Within GGA-PBEsol, the band of the Si-O stretch of OH bonded to Si (mixed with the bend of OH bonded to Si; motion of the slab's own bonds; 3 modes per cell) at the reacting site before the step O-H* + SiMe2(NMe2)2 → O-SiMe(NMe2)2* + CH4 on α-cristobalite SiO2(101) with 4.9 single silanols per nm² (1.6 nm² cell) (remark: not checked against measurements) is found to have an infrared intensity per cell for polarization perpendicular to the surface of 270 km/mol.
Within LAK on r²SCAN geometries, an In atom (neighbours O at 2.12, 2.12, 2.18, 2.19 and 2.23 Å; nearest metal Ga at 3.30 Å; 5.07 Å from the defect) at an O vacancy (charge +1; the missing O was bonded to 4 In; nearest metals In at 2.0 Å, In at 2.2 Å, In at 2.3 Å, In at 3.0 Å and Ga at 3.2 Å) in a-In-Ga-O (cation ratio In:Ga = 3:1) (remark: a learned potential made the glass; it may ionize in a larger cell; this form is never the stable one in HSE06) is found to have an atomic s spin population ρ<sub>s</sub> in the PAW sphere of 0.004 electrons, an atomic p spin population (PAW sphere) of 0.000 electrons and a d component of the site-projected spin magnetisation (PAW sphere) of 0.000 electrons.